Simulation summary

HSE06 hybrid DFT run on SrSn5Te6 (C2/m) finished: formation energy from the elements = -0.53 eV/atom
DFT-LDA run on Ba2SrSc4O9 (R-3m) finished: formation energy from the elements = -3.83 eV/atom
DFT (PBEsol) run on In2Ga2AsP3 (R3m) finished: formation energy from the elements = -0.14 eV/atom
DFT-LDA run on Cs2SbOF5 (I4mm) (remark: doubtful: it includes the strain energy of another functional's geometry) finished: formation energy from the elements = -2.66 eV/atom
WC run on Ta5NbCN2 (P3m1) (remark: doubtful: it includes the strain energy of another functional's geometry) finished: formation energy from the elements = -0.86 eV/atom
r2SCAN meta-GGA run on ZnHgWO4 (Cc) finished: formation energy from the elements = -1.73 eV/atom
vdW-DF3-opt2 run on Hg4S2SeTe (I-42m) finished: formation energy from the elements = -0.13 eV/atom
DFT-LDA run on AgRhS2 (P3m1) (remark: doubtful: it includes the strain energy of another functional's geometry) finished: formation energy from the elements = -0.36 eV/atom
HSE06 hybrid DFT run on LaYV2O8 (I-4) finished: formation energy from the elements = -3.11 eV/atom
DFT (PBEsol) run on HfWGa (Imma) finished: formation energy from the elements = -0.27 eV/atom
vdW-DF2 run on Ba2ScAsS2O4 (I4/mmm) finished: formation energy from the elements = -2.18 eV/atom
optB86b-vdW run on AgCaAlTe3 (P1) (remark: doubtful: it includes the strain energy of another functional's geometry) finished: formation energy from the elements = -0.69 eV/atom
HSE06 hybrid DFT run on K2Li2PtO4 (C2/m) finished: formation energy from the elements = -1.35 eV/atom
DFT-LDA run on BaCaAu2Zn2 (P-3m1) finished: formation energy from the elements = -0.59 eV/atom
r2SCAN+SOC run on Ga3Al2As4Sb (R3m) finished: formation energy from the elements = -0.46 eV/atom
vdW-DF-cx run on SrCrF6 (R-3) (remark: doubtful: it includes the strain energy of another functional's geometry) finished: formation energy from the elements = -3.22 eV/atom